Simulation summary

formula	symmetry	theory	result
Er2Mg3Ru	P4/mmm	DFT (r2SCAN)	interband ε2 (3 eV) 9.5; interband ε2 (5 eV) 5.6
LaPdAl6	P4/mmm, no. 123	DFT (r2SCAN)	interband ε2 (0.5 eV) 46; interband ε2 (0.75 eV) 36; interband ε2 (1 eV) 34; interband ε2 (1.25 eV) 32; interband ε2 (1.5 eV) 29; interband ε2 (2 eV) 26
La3Au8In3	Immm, no. 71	DFT (r2SCAN)	interband ε2 (3 eV) 10; interband ε2 (5 eV) 6.1
CaY2Ga9	P4/mmm, no. 123	DFT (r2SCAN)	interband ε2 (0.5 eV) 35; interband ε2 (0.75 eV) 30; interband ε2 (1 eV) 43; interband ε2 (1.25 eV) 52; interband ε2 (1.5 eV) 44; interband ε2 (2 eV) 30
RhIrPt	I4mm	DFT (r2SCAN)	interband ε2 (0.5 eV) 170; interband ε2 (0.75 eV) 121; interband ε2 (1 eV) 73; interband ε2 (1.25 eV) 54; interband ε2 (1.5 eV) 40; interband ε2 (2 eV) 32
Rh3Ir2Pt	P4/mmm, no. 123	DFT (r2SCAN)	interband ε2 (0.5 eV) 222; interband ε2 (0.75 eV) 97; interband ε2 (1 eV) 63; interband ε2 (1.25 eV) 49; interband ε2 (1.5 eV) 43; interband ε2 (2 eV) 33
BaCa2Au9	R-3m, no. 166	DFT (r2SCAN)	interband ε2 (0.5 eV) 107; interband ε2 (0.75 eV) 66; interband ε2 (1 eV) 39; interband ε2 (1.25 eV) 27; interband ε2 (1.5 eV) 17; interband ε2 (2 eV) 7.8
LiSr2Pt4Si3	P-4m2	DFT (r2SCAN)	interband ε2 (3 eV) 7.8; interband ε2 (5 eV) 5.3
BaNbS3	P63/mmc, no. 194	DFT (r2SCAN)	interband ε2 (3 eV) 4.7; interband ε2 (5 eV) 8.9
Mg2Ir2B	Cmmm, no. 65	DFT (r2SCAN)	interband ε2 (3 eV) 8.2; interband ε2 (5 eV) 9.1
YbCu3Mn4O12	Im-3, no. 204	r2SCAN+U	interband ε2 (3 eV) 5.6; interband ε2 (5 eV) 6.1
beta-FeB	-	DFT (r2SCAN)	interband ε2 (3 eV) 12; interband ε2 (5 eV) 9.2